formula  space group  system  method  result  expt.
tetragonal Zr2TiAu (110)  P4/mmm  6.6-Å-thick slab  r²SCAN  average DOS within approximately ±0.2 eV of the Fermi level 1.181 states/eV per atom  -
α-B2O3  -  neutral fluorine interstitial, 45-atom simulation cell  HSE06@PBE  calculated maximum bandgap in the neighbourhood of the Fermi energy 5.582 eV; calculated highest occupied to lowest unoccupied eigenvalue gap 2.448 eV; net spin magnetization integrated over the cell 1 μB; maximum spin magnetic moment on a single atom 0.325 μB  undoped B2O3 (α, hexagonal, P3121): band gap = 9.0 eV
orthorhombic SnSeTe (010)  Pnma  8.0-Å-thick slab  GGA-PBEsol  electron affinity (EA) 4.49 eV  -
trigonal Zr3Co8In  P3m1  -  SevenNet-0 (machine-learned potential)  enthalpy of formation -0.26 eV atom⁻¹  -